Simulation summary

GFN1-xTB (tight binding) gives TiSi5C6 (P3m1) an average electron effective mass of 1.42 m_0.
HLE16 predicts that NaSnBr3 (Cmc21) has an average electron effective mass of 0.98 m_0.
DFT-PBEsol predicts that Al3Y2GaN6 (P-6m2) has an average electron effective mass of 0.21 m_0.
HLE17 gives Hg5S4Se (I-4) (remark: doubtful: the gap is so narrow that the bands may be inverted) an average electron effective mass of 0.03 m_0.